First-principles data

Cu$_{2}$O$_{3}$ in R-3c, no. 167 was studied in r2SCAN+U, where its density equals 6.18 g/cm³ and its energy above competing phases equals 168 meV/atom.

Within r2SCAN's bands with HSE06's correction to the gap (with spin-orbit coupling), CuAlSeS in Cc (temperature: 600, carriers: holes, doping: 19) is found to have a calculated band gap with spin-orbit coupling of 2.70 eV.

K2GdCl5 in Pnma was studied in HSE06 hybrid DFT, where its calculated least direct gap equals 6.13 eV and its calculated band gap with spin-orbit coupling equals 5.90 eV.

KSmS2 in R-3m was studied in r2SCAN+rVV10 (remark: 4f levels left out), where its calculated band gap equals 2.55 eV.